Calculated properties

When the yttrium gallium aluminum nitride Y3Ga2AlN6 (Cm, #8) is calculated with PBEsol, the electron effective mass m* is 0.25 m₀.
When ZrP2S6 (Fdd2, #43) is calculated with revPBE, the electron effective mass m* is 1.67 m₀.
We ran r²SCAN on SrHfO3 (Pm-3m) (at 20 GPa) and found that its electron effective mass m* is 0.45 m₀.
When SnSSe (Cc) (+1.6% uniaxial strain along [010]) is calculated with PBE, the electron effective mass m* is 0.34 m₀.